Crystal  Space group  Case  Functional  Remark  Result
α-Al2O3  R-3c  Ca on Al's site next to F on O's site, charge +1, spin 1/2, about C1 symmetry, nucleus: O with 3 Al at 1.86 to 1.95 Å, 1 O at 2.12 Å and 1 Ca at 2.13 Å, 2.12 Å from the atom with the most spin  r2SCAN on HSE06 geometries  in a test radical the isotropic part was over 25% off the all-electron value  isotropic ¹⁷O HFCC -83.0 MHz; ¹⁷O anisotropic HFCC A_aniso (A∥ = A_iso + 2A_aniso) -67.4 MHz
P-4m2 GaAlAs₂ with 3.4×10²⁰ Mg atoms/cm³ occupying 3.12% of the Al positions  -  long-range-ordered alloy, regularly spaced neutral dopants, constrained to the pristine r2SCAN cell, no SO coupling  r²SCAN  not checked against measurements  E_VBM − EF (pristine host, rigid bands, equal hole concentration) 0.122 eV; density of states at EF with the host bands unperturbed and EF shifted to give the same hole concentration 4.7e+21 per eV per cm³
In2O3 (Ia-3) with Ti on 1.56% of the In sites (4.8×10²⁰ cm⁻³)  -  periodic array of neutral dopants, site beside 6 O, at the undoped r2SCAN lattice, site symmetry 2  r²SCAN  the same calculation in HSE06 missed its lab check; another form is close in energy, and other methods may prefer it  Δm*_opt/m*_opt due to SOC (rigid-band undoped host, same electron count) 0.0 %
an N vacancy with added F near the interface of Al2O3 on GaN(0001)  -  4.1 Å into the GaN from interface 1, the Ga face, (0001), of GaN against Al2O3  r²SCAN  one site in one model; not checked against measurements  binding energy with respect to atomic F (positive = exothermic binding), q = +2 → +2 6.48 eV; binding energy with respect to atomic F (positive = exothermic binding), q = +1 → +1 4.25 eV; binding energy with respect to atomic F (positive = exothermic binding), q = 0 → 0 4.70 eV; binding energy with respect to free atomic fluorine (positive if favorable) for a Fermi level at the GaN valence band edge 6.40 eV; energy released on binding a free F atom with the Fermi level in the middle of the GaN band gap 5.22 eV; Eb vs. free F atom (EF = Ec of GaN, > 0 if bound) 4.70 eV
upward diffusion of subsurface nitrogen at the Si/Ti-terminated (0001) facet of Ti₅Si₃  -  most weakly bound atom of a 4.2 atoms/nm² N adlayer (2 per cell), the rest remaining adsorbed, from its most stable site at a depth of 2.15–4.3 Å to its most stable subsurface site within 2.15 Å of the surface  rev-vdW-DF2 + harmonic transition-state theory  not checked against measurements  common logarithm of the first-order rate constant (s⁻¹) at 200 °C -23.2; common logarithm of the first-order rate constant (s⁻¹) at 300 °C -16.9; common logarithm of the first-order rate constant (s⁻¹) at 400 °C -12.5
amorphous In-Ga mixed oxide with a molar In-to-Ga ratio of 1:2  -  Ga atom (bonded to 4 O; to 5 O without the defect; 2.30 Å from the defect) at an O vacancy with one H 4.3 Å away (charge +1; as H on metal; the missing O was bonded to 1 In and 2 Ga; the metals nearest to the vacant site are Ga at 1.9 Å, In at 2.0 Å, Ga at 2.3 Å, In at 2.9 Å and Ga at 3.5 Å)  HSE06 on r2SCAN geometries  such values missed their lab check; a learned potential made the glass  C_Q(⁷¹Ga) 30.5 MHz
bare (101) surface of anatase TiO₂  -  ordered monolayer of the carboxylic acid C7H5F9O2 (R-COOH → RCOO* + H*, R = 1H,1H,2H,2H-perfluorohexyl, H* on a surface anion), packing density 2.58 molecules/nm², 1 per supercell  BEEF-vdW on rev-vdW-DF2 geometries  this kind of calculation missed its lab check; such changes were mostly too negative  coating-induced vacuum level shift without band bending 0.11 eV
an O vacancy near the interface of ZrO2/SiO2 on Si(001)  -  4.7 Å into the amorphous ZrO2 from interface 3, the second interface of SiO2 with ZrO2, at a site bonded to 3 Zr  HSE  one site in one model; one charge is only metastable; the defect moves or rebonds away from this site; a lower structure may be missing; this method missed its lab check  thermodynamic transition level ε(+2/+1) relative to the Si valence band maximum 2.32 eV; (+2/+1) charge transition level below the CBM of Si -1.19 eV; (+2/+1) charge transition level above the a-ZrO₂ VBM 5.54 eV; E_CBM(a-ZrO₂) − ε(+2/+1) -0.48 eV; (+2/+1) charge transition level above the a-SiO₂ VBM 6.17 eV; E_CBM(a-SiO₂) − ε(+2/+1) 1.30 eV